First-principles data

When Ag diffusion by exchange with a vacancy in NiAl [#221] (on the Ni sublattice, in a pair with one Ni vacancy) is calculated with RPBE on r2SCAN geometries (remark: not checked against measurements; an upper bound; activation energies built on it missed their lab check), the activation energy for migration in three dimensions is 2.40 eV and the energy of the highest solute–vacancy exchange transition state above the lowest-energy solute–vacancy pair is 1.77 eV.

When Rh-substituting Ti at the [001] symmetric tilt Σ5 (310) grain boundary in CsCl-type RhAl (A = 0.84 nm² per solute) is calculated with RPBE (remark: not checked against measurements), the Rice-Wang ΔW_sep per solute, most favorable free-surface site on either side of the fracture (< 0 embrittling) is 0.05 eV.

We ran r²SCAN on [0001](011̄0) slip in MoP [#187] (remark: not checked against measurements) and found that its γ_us (normal relaxation only) is 1954 mJ/m², its position of the unstable stacking fault as a fraction of the slip vector (normal relaxation only) is 0.5 and its ideal shear strength (atoms relaxed only normal to the slip plane) is 22.14 GPa.

We ran r2SCAN with semicore states on an O atom (bonded to 1 In, 1 Ga and 1 Zn at 1.80 to 2.10 Å) in amorphous InGaZnO4 of low density (5.24 g/cm³) (defect-free, quenched sample 3) (remark: such values missed their lab check; a learned potential made the glass) and found that its NQCC C_Q for ¹⁷O is 5.54 MHz.

We ran r2SCAN ΔSCF on r2SCAN+rVV10 geometries on a surface Zr atom (bonded to 6 O, and to Xe of the adsorbate; 1.2 Å below the adsorbate-free surface's top heavy atom) beside reacted XeF2 (split into Xe (on Zr) and 2 × F (on Zr)) on clean monoclinic ZrO₂(1̄11) slab (0.75 nm⁻² coverage) (remark: its lab check passed, but had no case like this; other products may be lower; less sure for a transition metal in a compound) and found that its ΔE_B(Zr 3d5/2) relative to the substrate line is 0.10 eV, its initial-state Zr 3d5/2 chemical shift referenced to the substrate signal is 0.08 eV and its final-state (screening) contribution to the Zr 3d5/2 binding energy shift from the substrate line is 0.02 eV.

We ran RPBE//r2SCAN+rVV10 on the reaction SiMe2(NMe2)2 → SiMe2(NMe2)* + NMe2* (SiMe2(NMe2)2 = bis(dimethylamino)dimethylsilane) on bare W(110) (1.13 nm² cell) (remark: not checked against measurements) and found that its reaction energy before product desorption, relative to the separated reactants, with the surface annealed is -0.60 eV.

When the NH₂⁻ + SnH fragmentation channel in DEA to gaseous SnH(NH₂) is calculated with r2SCAN-D4//ωB97X-D3(BJ) (remark: not checked against measurements), the thermodynamic threshold energy at 0 K is 2.54 eV.

We ran RPBE//rev-vdW-DF2 on the bond-breaking step that turns adsorbed H₂O into adsorbed OH plus hydrogen adatom on Al/Sc-terminated Al₃Sc(111) and found that its forward activation barrier from the adsorbed reactant is 0.78 eV and its E_TS relative to the gas-phase reactant is 0.36 eV.

We ran r2SCAN+rVV10//rev-vdW-DF2 on the reaction Ti(CH3CH(CH3)O)(NH)* → Ti(CH3CH(CH3)O)N* + H* on N/Ti-terminated TiN(100) (remark: this method puts whole depositions too far uphill) and found that its ΔE_r (each adsorbed species calculated separately) is 0.86 eV.

We ran B2GP-PLYP-D3(BJ)//ωB97X-D3(BJ) on dissociative electron attachment to gas-phase YBr yielding Br⁻ and Y (remark: not checked against measurements; an atom's spin-orbit lowering may be too small) and found that its thermodynamic threshold energy at 0 K is 1.43 eV.

We ran r2SCAN molecular dynamics on the recoil ejection of Al from the surface of bare Al(100) (kick 50° from the outward normal at a random open azimuth to the Al atom, which has 8 Al-Al bonds to the surface and is outermost, 1.27 nm² cell at 0 K, one trajectory after a recoil of 7.923 eV) and found that its Al height change z(10.91 fs) − z(0) is 0.52 Å, its Al height change z(21.13 fs) − z(0) is 1.00 Å, its Al height change z(31.61 fs) − z(0) is 1.51 Å, its Al height change z(42.28 fs) − z(0) is 2.00 Å, its Al height change z(54.71 fs) − z(0) is 2.55 Å and its Al height change z(66.2 fs) − z(0) is 3.01 Å.

When an F atom (bonded to C; F-C 1.38 Å; one of 3 alike) of intact adsorbed hexafluoroacetylacetone (enol) on bare Mo(110) slab (0.89 nm⁻² coverage) is calculated with PBEsol ΔSCF on r2SCAN+rVV10 geometries (remark: not checked against measurements), the core-level F 1s binding-energy shift (relative to F bonded to C in gaseous Hhfac, 1.34 Å from its heavy neighbour, after adding the adsorbate-free surface's work function) is -2.28 eV.

When Zr on Hf's site in HfO2 [Pca21] (in its lowest form at each charge) is calculated with HSE06 (remark: the supercell may bias an open shell's anisotropy; not checked against measurements), the Fermi level above E_V at which the stable charge state changes between 0 and -1, for a hydrostatic volume change of -1.5% is 5.732 eV, the Fermi level above E_V at which the stable charge state changes between 0 and -1, for a hydrostatic volume change of +1.5% is 5.615 eV, the CTL (0/-1) referenced to the valence band edge, -2% in-plane biaxial strain on (001) is 5.744 eV, the CTL (0/-1) referenced to the valence band edge, +2% in-plane biaxial strain on (001) is 5.590 eV, the Fermi level above E_V at which the stable charge state changes between 0 and -1, at -1% strain under uniaxial stress along [100] is 5.652 eV and the Fermi level above E_V at which the stable charge state changes between 0 and -1, at +1% strain under uniaxial stress along [100] is 5.685 eV.

We ran scalar-relativistic r2SCAN on an isolated system of one neutral bromine atom and one neutral lead atom (putative electronic ground state) and found that its ΔE from the lowest to the next-lowest electronic configuration found at R = 0.8 Å is 0.31 eV and its ΔE from the lowest to the next-lowest electronic configuration found at R = 0.9 Å is 0.90 eV.

When an O atom (bonded to 3 In and 1 Zn; 2.08 Å from the defect) at interstitial H (charge -1; as a hydroxyl; nearest metals Zn at 2.7 Å, In at 2.7 Å, In at 2.8 Å, Zn at 2.8 Å and In at 3.0 Å) in In-Zn-O in the amorphous phase (In:Zn at. ratio 1:1) is calculated with HSE06 on r2SCAN geometries (remark: such values missed their lab check; a learned potential made the glass; it may ionize in a larger cell; metals trap two of the electrons, and in HSE06 such forms are almost never as stable as charge +1; includes a lasting rearrangement of the glass), the NQCC C_Q for ¹⁷O is 1.99 MHz.

When gaseous ZrCl4(AsH3)⁻ (doublet, anion of: (arsine)tetrachlorozirconium) is calculated with ωB97X-D3(BJ), the shortest centre–ligand Zr–Cl bond distance is 2.448 Å, the maximum Zr–Cl distance (central atom to ligand) is 2.459 Å, the zirconium–arsenic distance is 2.792 Å, the minimum As-Zr-Cl angle is 79 degrees, the widest angle at zirconium between Zr–As and Zr–Cl bonds is 172 degrees and the smallest ∠(Cl–Zr–Cl) is 97 degrees.

When the protonolysis reaction TiBr₄(g) + HCl(g) → TiBr₃Cl(g) + HBr(g) is calculated with transition-state theory with Eckart tunneling on PBE0-D3(BJ)//ωB97X-D3(BJ) (remark: the same calculation in ωB97M-V missed its lab check on rates), the log10 k at 100 °C (high-pressure limit, k in cm³ molecule⁻¹ s⁻¹) is -18.7, the log10 k at 200 °C (high-pressure limit, k in cm³ molecule⁻¹ s⁻¹) is -17.2, the log10 k at 300 °C (high-pressure limit, k in cm³ molecule⁻¹ s⁻¹) is -16.3 and the log10 k at 400 °C (high-pressure limit, k in cm³ molecule⁻¹ s⁻¹) is -15.5.

When RuO(dmpd) adsorbed on Ru(10-15) (dmpd: 2,4-dimethylpentadienyl) is calculated with rev-vdW-DF2 (remark: this method missed its lab check), the formation energy (reference phases: Ru(s), CH₄(g), H₂O(g), H₂(g)) is 3.66 eV.

When the reaction O-H* + AlMe2(OiPr) → O-AlMe2* + iPrOH (first ligand exchange) on (101) surface of α-cristobalite SiO₂ with 4.9 Q³ silanols per nm² (calculated in a cell of 1.63 square nanometers) is calculated with HSE06-D3(BJ)//r2SCAN+rVV10 with a ωB97M-V cluster correction (remark: r2SCAN+rVV10 missed its lab check on barriers), the E_act (adsorbed reactants → TS) is 0.35 eV, the energy of the transition state with respect to the infinitely separated reactants is -1.27 eV, the reverse barrier height measured from the adsorbed product state is 0.93 eV and the overall barrier E_b (biggest climb from any state to a downstream state, up to and including desorption) is 1.33 eV.

We ran r2SCAN+SOC + Boltzmann transport with a constant mean free path on body-centered cubic Sr (r2SCAN-relaxed structure) (remark: the same calculation in r2SCAN missed its lab check) and found that its ordinary Hall coefficient R_0 in the weak-field limit at 295 K (negative for electron-like carriers) is 0.783 ×10⁻¹⁰ m³/C.

When In-site Sr (Sr_In) in zinc blende InP [#216] is calculated with r2SCAN+rVV10, the number of unpaired electrons per defect of charge +1 is 0.0, the number of unpaired electrons per defect of charge 0 is 1 and the number of unpaired electrons per defect of charge -1 is 0.0.

We ran HSE06 on a regular near-interface Si-Si bond in SiO₂/Si(001) after F addition (model 3) (1.6 Å on the silicon side of interface no. 1) (remark: one site in one model; the passivant doesn't stay bonded at the defect; the defect moves or rebonds away from this site; this method missed its lab check) and found that its ε(+1/0) − E_VBM, Si is 0.19 eV and its ε(0/-1) − E_VBM, Si is 1.06 eV.

When LaPt₅ [#191] (r2SCAN-relaxed structure) is calculated with HSE06 + Boltzmann transport with a constant mean free path (remark: the same calculation in r2SCAN missed its lab check; so anisotropic that a polycrystal's value can lie far from the mean), the Hall carrier density at 295 K from the absolute value of the average Hall coefficient is 10.6 ×10²² cm⁻³ and the μ_H/λ at 295 K (mean free path λ in nm) is 0.545 cm² V⁻¹ s⁻¹.

We ran optB88-vdW//rev-vdW-DF2 on the reaction cyclo[C(CH2CH3)(SiCl3)CHCHCHCH]* → cyclo[C(CH2CH3)(SiCl2)CHCHCHCH]* + Cl* on Si-terminated NiSi2(111) (remark: the same calculation in rev-vdW-DF2 missed its lab check) and found that its forward activation barrier from the adsorbed reactant is 1.28 eV and its E_TS relative to the gas-phase reactant is 0.22 eV.

We ran r2SCAN ΔSCF on a Ga atom (neighbours O at 1.81, 1.83 and 1.90 Å; H at 1.59 Å; nearest metal Ga at 3.07 Å; 1.59 Å from the defect) at interstitial H (charge -1; as H on metal; nearest metals Ga at 1.6 Å, In at 2.2 Å, Ga at 3.0 Å, Zn at 3.0 Å and Ga at 3.3 Å) in amorphous phase of In-Ga-Zn-O with 2:3:1 cation stoichiometry (remark: not checked against measurements; a learned potential made the glass; usually not the lowest form at this charge; includes a lasting rearrangement of the glass; without the cell's charged background, about 0.2 eV higher per unit of positive charge) and found that its XPS chemical shift ΔE_b of the Ga 2p level relative to its mean in the defect-free film is -0.31 eV.

We ran CCSD(T) with measured sublimation enthalpies and rev-vdW-DF2's formation energy of the solid on the reaction 5 Nb(CH3)3Cl2(g) + 3/2 Si2Cl6(g) + 17 H2(g) → Nb5Si3(s) + 15 CH4(g) + 19 HCl(g) and found that its reaction enthalpy ΔH at T = 298 K is -7.74 eV.

When the gas-phase dissociative electron attachment e⁻ + SnMeBr → SnBr⁻ + CH3 is calculated with ωB97M-V//ωB97X-D3(BJ) (remark: not checked against measurements), the thermodynamic threshold energy at 0 K is 0.97 eV.

When a near-interface Ga dangling bond with three N back-bonds at Si₃N₄ on both polar faces of Al₀.₂₅Ga₀.₇₅N (0.6 Å into the Al0.25Ga0.75N from interface 1, the metal face, (0001), of Al0.25Ga0.75N against Si3N4, total charge 0, reaction: Ga• + H2 → Ga-H + H) is calculated with RPBE (remark: one path at one site in one model; the released atom ends up bonded, not free; an end point may not be fully relaxed; not checked against measurements), the relative energy of the final state (zero: separated neutral dangling bond and H₂ gas molecule) is 1.38 eV and the E(separated products) − E(separated reactants) is 1.33 eV.

We ran HSE06 on a Ru interstitial defect (Ruᵢ) in B-Ta₂O₅ [#15] (chemical potentials referenced to the elemental phases) (remark: a lower state may be missing; a hybrid suits this metal reservoir poorly; not checked against measurements) and found that its formation energy for E_F in the middle of the band gap is -0.15 eV, its favoured charge state with the Fermi energy at the middle of the band gap is 2 e, its formation energy at the VBM for charge state +5 is -10.57 eV, its formation energy at the VBM for charge state +4 is -9.16 eV, its formation energy at the VBM for charge state +3 is -7.17 eV and its formation energy at the VBM for charge state +2 is -4.91 eV.

We ran harmonic transition-state theory on r2SCAN+rVV10//rev-vdW-DF2 on hydrogen transfer from adsorbed CH₃NH₂ to the Si-terminated TiSi(210) surface (b < c < a setting) to form adsorbed CH₃NH (remark: the same calculation in rev-vdW-DF2 missed its lab check on barriers) and found that its log10 of the forward rate constant in s⁻¹ at 200 °C is 1.3, its log10 of the forward rate constant in s⁻¹ at 300 °C is 3.3, its log10 of the forward rate constant in s⁻¹ at 400 °C is 4.8, its 300 °C reverse rate constant per site at unit coverages, log10(k/s⁻¹) is 5.4 and its log₁₀ of the surface reaction probability per collision from the gas phase at 300 °C is -1.0.

We ran HISS on Si-site Y (Y_Si) in β-Si₃N₄ (spin state with total moment 1 μB for defect charge -2 and 0 μB for defect charge -3, metastable form of the defect at charge -2) (remark: one charge is never the lowest (negative U); such values missed their lab check) and found that its reorganization energy in charge state -2, from the optimized geometry of charge state -3 is 2.05 eV, its S (q = -2, from the q = -3 geometry) is 46, its effective vibrational energy ħΩ of the charge -2 state along the -2/-3 configuration coordinate is 42 meV, its reorganization energy in charge state -3, from the optimized geometry of charge state -2 is 1.90 eV, its S (q = -3, from the q = -2 geometry) is 45 and its effective vibrational energy ħΩ of the charge -3 state along the -2/-3 configuration coordinate is 39 meV.

We ran rev-vdW-DF2//r2SCAN+rVV10 on the reaction Al(CH3COO)3* + 3 H* (on O) → Al vacancy holding 3 H + Al(CH3COO)3(g) at a top Al atom (originally bonded to 3 O) on bare amorphous Al2O3 (1.11 nm² cell) (remark: not checked against measurements; one patch of a glass that a learned potential made) and found that its energy to desorb the etch product is 3.74 eV.